{"formula": "Gd4SiS3", "sg": "I4/mmm, no. 139", "xc": "HSE06", "computed band gap [eV]": 0.0}
{"formula": "KNa3Au2As2", "sg": "Pm, no. 6", "xc": "HSE06", "computed band gap [eV]": 0.9}